DFT results

- Sc4Rh7Sb6 in Im-3m: r²SCAN electron occupation of the 5p subshell per antimony atom 3.5, Sb 5p-band center vs. EF (occupied states) -4.44 eV
- C9H13Cl2CuN3 in No. 2: r2SCAN+rVV10 density of states effective mass for electrons 17 m0, effective conduction band density of states (300 K) 1.7e+21 per cm³, E(next same-spin CB) − E(lowest CB) 0.23 eV, mh* 46 m0, m*_DOS,h 14 m0, Nv at 300 K 1.3e+21 per cm³
- La2Co5Si4 in No. 69: r²SCAN ΔHf -0.53 eV per atom
- Ca2AgAu4Ga3 in No. 115: r²SCAN imaginary part of the interband dielectric function at 3 eV 4.6, imaginary part of the interband dielectric function at 5 eV 5.9
- Rb2AgPuCl6 in I4/m: r2SCAN+rVV10 shifted to the HSE06 gap index of refraction at 589 nm for light polarized perpendicular to the c-axis 1.72, refractive index along the c axis at 589 nm 1.73
- Hf2PN in No. 194: r²SCAN unscreened Drude ħω_p 3.12 eV, minimum principal-axis bare plasma energy ħω_p,min 2.60 eV, lowest plasmon energy 20.68 eV, total solar absorptance of an opaque surface 42 %, visible transmittance T_vis at a film thickness of 10 nm 24 %, hyperbolic bandwidth 0.00 eV
- Fr3RbF4 in No. 65: HSE calculated band-gap energy 6.29 eV
- LaCeAg2Sb4 in No. 99: r2SCAN+rVV10 ΔHf -0.82 eV per atom
- Sc4Pd2CuIn in No. 166: r²SCAN reflectivity at 450 nm 32 %, reflectivity at 550 nm 35 %, reflectivity at 633 nm 40 %, reflectivity at 650 nm 42 %
- Rb2PaTaO6 in P4mm: r²SCAN conduction-band effective mass parallel to the ab plane 25 m0, electron m* (∥ c) 24 m0
- V3OF11 in No. 1: r2SCAN+U+rVV10 in-plane effective electron mass m*e,∥ 15 m0, density of states effective mass for electrons 10 m0, effective conduction band density of states (300 K) 8e+20 per cm³, E(next same-spin CB) − E(lowest CB) 0.01 eV, E_CBM(opposite spin) − E_CBM 0.09 eV, mh* 8.4 m0
- SrBi2O6 in No. 193: r²SCAN density of states effective mass for electrons 0.45 m0, effective conduction band density of states (300 K) 7.6e+18 per cm³, energy separation between the two lowest conduction bands 0.71 eV, mh* 2.1 m0, m*_DOS,h 3.6 m0, Nv at 300 K 1.7e+20 per cm³